Computed values

Calculations on Fe₄Zn₃GaAl₄ (Imm2, #44) with GGA-PBEsol yield an energy of mixing from FeGaAl and FeZnAl in the I4mm structure of -0.300 meV/atom.